First-principles data

## MoSi2 [Fmmm, orthorhombic]
SCAN results
density of states within about 0.4 eV of the Fermi energy: 0.091 states/eV per atom

## WTiS4 [Imma]
DFT-LDA results
density of states within about 0.4 eV of the Fermi energy: 0.513 states/eV per atom

## Sn3Pt2 [P6_3/mmc, hexagonal], neutral H interstitial (H_i), 30 atoms per supercell
DFT (PBEsol) results
density of states within about 0.4 eV of the Fermi energy: 0.301 states/eV per atom

## Ag2Cr3SeS5Te [P3]
r2SCAN meta-GGA results
density of states within about 0.4 eV of the Fermi energy: 0.330 states/eV per atom
spin polarization near EF: 66.25 %
highest spin magnetic moment among all atomic sites: 0.857 μB

## Zr3Se4Te2 [P3m1, trigonal], neutral Se vacancy (V_Se) (site 3 of 4), 36 atoms per supercell
r2SCAN meta-GGA results
remark: doubtful
density of states within about 0.4 eV of the Fermi energy: 0.274 states/eV per atom

## VMoSSe3 [P3m1, trigonal], ε_biaxial = -1%, strain plane (0001)
PBE+D3(BJ) results
density of states within about 0.4 eV of the Fermi energy: 0.357 states/eV per atom
spin polarization near EF: -23.40 %
highest spin magnetic moment among all atomic sites: 0.710 μB

## MoTiC [I-4m2, tetragonal], C-site N (N_C) (next to 2 Mo and 4 Ti), 25% N substitution
SCAN results
density of states within about 0.4 eV of the Fermi energy: 0.626 states/eV per atom

## NbTiCN [P4/mmm, tetragonal]
DFT (PBEsol) results
density of states within about 0.4 eV of the Fermi energy: 0.384 states/eV per atom

## rhombohedral NiS, Ni-site Cu (Cu_Ni), 6.67% Cu substitution
RPBE results
density of states within about 0.4 eV of the Fermi energy: 0.526 states/eV per atom

## W2Ta2Ge3Si5 [Pm, monoclinic], Si-site Al (Al_Si) (site 4 of 5), 20% Al substitution
AM05 results
density of states within about 0.4 eV of the Fermi energy: 0.297 states/eV per atom

## WTa3Ge4Si4 [Cm, monoclinic]
LAK results
density of states within about 0.4 eV of the Fermi energy: 0.225 states/eV per atom

## rock-salt HfN
DFT (PBEsol) results
density of states within about 0.4 eV of the Fermi energy: 0.290 states/eV per atom

## SnGe4Si [P3m1, trigonal]
DFT (PBEsol) results
density of states within about 0.4 eV of the Fermi energy: 0.085 states/eV per atom

## ordered Sn0.2Ge0.8 [C2/m, monoclinic], Ge-site P (P_Ge) (site 1 of 4), 4.17% P substitution
DFT (PBE) results
density of states within about 0.4 eV of the Fermi energy: 0.126 states/eV per atom

## ordered In0.5Ga0.5Sb [R3m, rhombohedral], Sb-site Te (Te_Sb) (next to 4 In), 6.25% Te substitution
DFT (PBEsol) results
remark: doubtful
density of states within about 0.4 eV of the Fermi energy: 0.113 states/eV per atom

## B2 AgSc [Pm-3m, cubic], Ag-site Au (Au_Ag), substitution level 1/16
r2SCAN meta-GGA results
density of states within about 0.4 eV of the Fermi energy: 0.830 states/eV per atom